Zr₅Sn₃O (space group P6₃/mcm)
functional: DFT (r2SCAN)
formation enthalpy: -1.14 eV/atom

MnPt₃ (space group I4/mmm)
functional: r2SCAN, from the optical spectrum
free-carrier plasma frequency ω_p: 4.13 eV